Computed values

r2SCAN gives Y<sub>2</sub>Pt<sub>3</sub>Si in P-1, #2 (NM calculation) a ΔH<sub>f</sub> of -1.26 eV atom⁻¹.
r2SCAN predicts that LiF in P-6m2, #187 has a ΔH<sub>f</sub> of -3.03 eV atom⁻¹. In experiments on LiF (Fm-3m), the formation enthalpy is -616 kJ/mol (298 K).